polar Pca2_1 Hf0.5Zr0.5O2(111) slab between the (0001) faces of two ruthenium electrodes shorted together, 6 cation planes thick, ordered alloy, hcp Ru strained to fit the film, abrupt single-domain model, polarization counted from cubic fluorite, with Si in place of all the outermost cations at its top interface, polarized away from the top interface; PBEsol with a finer k-mesh on r2SCAN+rVV10 geometries (remark: the same calculation in HSE06 missed its lab check; the film became distorted at an interface); electron barrier (interface that the polarization points away from) 1.39 eV; electron barrier (interface that the polarization points toward) 1.69 eV; hole barrier (interface that the polarization points away from) 2.54 eV; hole barrier (interface that the polarization points toward) 2.24 eV
MFM capacitor at 0 V (ferroelectric: tetragonal P4mm PbTiO3 (001), both electrodes: Pt (001)), 17 cation planes thick, ending in TiO2, fcc Pt strained to fit the film, abrupt single-domain model, with Sn in place of all the outermost cations at its top interface, polarized away from the top interface; spin-polarized r2SCAN+rVV10 on geometries relaxed without spin (remark: the same calculation in HSE06 missed its lab check); electron barrier (interface that the polarization points away from) 0.72 eV; electron barrier (interface that the polarization points toward) 0.54 eV; hole barrier (interface that the polarization points away from) 1.33 eV; hole barrier (interface that the polarization points toward) 1.50 eV
MFM capacitor at 0 V (ferroelectric: tetragonal P4mm BaTiO3 (001), both electrodes: Pd (001)), 17 cation planes thick, ending in TiO2, fcc Pd strained to fit the film, abrupt single-domain model; PBEsol with a finer k-mesh on r2SCAN+rVV10 geometries (remark: the same calculation in HSE06 missed its lab check; carriers spilled into the film in r2SCAN+rVV10, so barriers and fields reflect a pinned band edge, not the interface); electron barrier (interface that the polarization points away from) 0.30 eV; electron barrier (interface that the polarization points toward) -0.18 eV; hole barrier (interface that the polarization points away from) 1.51 eV; hole barrier (interface that the polarization points toward) 1.99 eV
polar orthorhombic Hf0.5Zr0.5O2(111) thin film (space group Pca2_1) with iridium (111) top and bottom electrodes shorted together, 8 cation planes thick, ordered alloy, fcc Ir strained to fit the film, abrupt single-domain model, polarization counted from cubic fluorite; r2SCAN+rVV10 (remark: the same calculation in HSE06 missed its lab check); electron barrier (interface that the polarization points away from) 2.16 eV; electron barrier (interface that the polarization points toward) 2.30 eV; hole barrier (interface that the polarization points away from) 2.42 eV; hole barrier (interface that the polarization points toward) 2.28 eV
a shorted capacitor of wurtzite AlN (0001) between Ta(111) electrodes, 8 cation planes thick, bcc Ta strained to fit the film, abrupt single-domain model; PBEsol with a finer k-mesh on r2SCAN+rVV10 geometries (remark: the same calculation in HSE06 missed its lab check; an electrode reconstructed); electron barrier (interface that the polarization points away from) 2.09 eV; electron barrier (interface that the polarization points toward) 2.16 eV; hole barrier (interface that the polarization points away from) 2.14 eV; hole barrier (interface that the polarization points toward) 2.06 eV
polar Pca2_1 Hf0.5Zr0.5O2(001) slab between the (110) faces of two tungsten electrodes shorted together, 8 cation planes thick, ordered alloy, bcc W strained to fit the film, abrupt single-domain model, polarization counted from cubic fluorite, with 1/2 F added for each outermost cation at its top interface, polarized toward the top interface; RPBE on r2SCAN+rVV10 geometries (remark: the same calculation in HSE06 missed its lab check); electron barrier (interface that the polarization points away from) 1.52 eV; electron barrier (interface that the polarization points toward) 1.75 eV; hole barrier (interface that the polarization points away from) 2.67 eV; hole barrier (interface that the polarization points toward) 2.43 eV
(001)-oriented polar orthorhombic ZrO2 film (space group Pca2_1) between two short-circuited NiAl(110) electrodes, 8 cation planes thick, CsCl-type NiAl strained to fit the film, abrupt single-domain model, polarization counted from cubic fluorite; HSE06 band edges on the r2SCAN+rVV10 line-up (remark: this method missed its lab check; the electrode is strained by up to 7.8%; an electrode reconstructed); electron barrier (interface that the polarization points away from) 1.87 eV; electron barrier (interface that the polarization points toward) 1.47 eV; hole barrier (interface that the polarization points away from) 3.69 eV; hole barrier (interface that the polarization points toward) 4.10 eV
a shorted capacitor of wurtzite Al0.67Sc0.33N (0001) between Pt(111) electrodes, 8 cation planes thick, ordered alloy with zigzag chains of the rarer cation, at +2% biaxial strain, fcc Pt strained to fit the film, abrupt single-domain model; r2SCAN+rVV10 (remark: the same calculation in HSE06 missed its lab check); electron barrier (interface that the polarization points away from) 1.60 eV; electron barrier (interface that the polarization points toward) 1.70 eV; hole barrier (interface that the polarization points away from) 1.18 eV; hole barrier (interface that the polarization points toward) 1.08 eV
slab of Pca2_1 Hf0.5Zr0.5O2(111) in contact on both sides with the N face of short-circuited VN(111) electrodes, 6 cation planes thick, ordered alloy, rock-salt VN strained to fit the film, abrupt single-domain model, polarization counted from cubic fluorite; LDA on r2SCAN+rVV10 geometries (remark: the same calculation in HSE06 missed its lab check; the electrode is strained by up to 6.9%; an electrode reconstructed); electron barrier (interface that the polarization points away from) 1.36 eV; electron barrier (interface that the polarization points toward) 1.25 eV; hole barrier (interface that the polarization points away from) 2.59 eV; hole barrier (interface that the polarization points toward) 2.70 eV
shorted SrVO3(001)/KNbO3(001)/SrVO3(001) MFM stack (tetragonal P4mm ferroelectric, SrO electrode termination), 17 cation planes thick, ending in NbO2, cubic perovskite SrVO3 strained to fit the film, abrupt single-domain model; r2SCAN+rVV10 (remark: the same calculation in HSE06 missed its lab check; sensitive to the k-mesh; carriers spilled into the film in r2SCAN+rVV10, so barriers and fields reflect a pinned band edge, not the interface); electron barrier (interface that the polarization points away from) -0.26 eV; electron barrier (interface that the polarization points toward) -0.37 eV; hole barrier (interface that the polarization points away from) 2.23 eV; hole barrier (interface that the polarization points toward) 2.34 eV
a shorted capacitor of polar (Pca21) Hf0.5Zr0.5O2 (001) between Si-ended WSi2(001) electrodes, 8 cation planes thick, ordered alloy, tetragonal WSi2 strained to fit the film, abrupt single-domain model, polarization counted from cubic fluorite; PBEsol with a finer k-mesh on r2SCAN+rVV10 geometries (remark: the same calculation in HSE06 missed its lab check); electron barrier (interface that the polarization points away from) 1.27 eV; electron barrier (interface that the polarization points toward) 1.76 eV; hole barrier (interface that the polarization points away from) 2.79 eV; hole barrier (interface that the polarization points toward) 2.30 eV
shorted MIM capacitor with a wurtzite AlN(0001) dielectric and Pd(110) electrodes, 8 cation planes thick, fcc Pd strained to fit the film, abrupt single-domain model; PBEsol with a finer k-mesh on r2SCAN+rVV10 geometries (remark: the same calculation in HSE06 missed its lab check); electron barrier (interface that the polarization points away from) 3.28 eV; electron barrier (interface that the polarization points toward) 2.46 eV; hole barrier (interface that the polarization points away from) 0.91 eV; hole barrier (interface that the polarization points toward) 1.73 eV
Hf(0001)/w-Al0.75Sc0.25N(0001)/Hf(0001) junction in short circuit, 8 cation planes thick, ordered alloy with zigzag chains of the rarer cation, hcp Hf strained to fit the film, single domain; LDA on r2SCAN+rVV10 geometries (remark: the same calculation in HSE06 missed its lab check; an interface reacted); electron barrier (interface that the polarization points away from) 0.75 eV; electron barrier (interface that the polarization points toward) 1.44 eV; hole barrier (interface that the polarization points away from) 2.83 eV; hole barrier (interface that the polarization points toward) 2.14 eV
hexagonal wurtzite Al0.67Sc0.33N(0001) slab between the Ti-terminated (111) surfaces of two TiN electrodes shorted together, 8 cation planes thick, ordered alloy with zigzag chains of the rarer cation, at -2% biaxial strain, rock-salt TiN strained to fit the film, abrupt single-domain model; LDA on r2SCAN+rVV10 geometries (remark: the same calculation in HSE06 missed its lab check; the electrode is strained by up to 7.5%); electron barrier (interface that the polarization points away from) 0.70 eV; electron barrier (interface that the polarization points toward) 1.75 eV; hole barrier (interface that the polarization points away from) 2.40 eV; hole barrier (interface that the polarization points toward) 1.35 eV
MFM capacitor at 0 V (ferroelectric: tetragonal P4mm PbTiO3 (001), both electrodes: V (001)), 17 cation planes thick, ending in PbO, bcc V strained to fit the film, abrupt single-domain model; spin-polarized r2SCAN+rVV10 on geometries relaxed without spin (remark: the same calculation in HSE06 missed its lab check; the electrode is strained by up to 7.9%; carriers spilled into the film in r2SCAN+rVV10, so barriers and fields reflect a pinned band edge, not the interface); electron barrier (interface that the polarization points away from) -0.01 eV; electron barrier (interface that the polarization points toward) 0.09 eV; hole barrier (interface that the polarization points away from) 2.07 eV; hole barrier (interface that the polarization points toward) 1.97 eV
a shorted capacitor of polar (Pca21) HfO2 (001) between B-ended TiB2(0001) electrodes, 8 cation planes thick, AlB2-type TiB2 strained to fit the film, abrupt single-domain model, polarization counted from cubic fluorite; RPBE on r2SCAN+rVV10 geometries (remark: the same calculation in HSE06 missed its lab check); electron barrier (interface that the polarization points away from) 2.31 eV; electron barrier (interface that the polarization points toward) 2.80 eV; hole barrier (interface that the polarization points away from) 2.35 eV; hole barrier (interface that the polarization points toward) 1.86 eV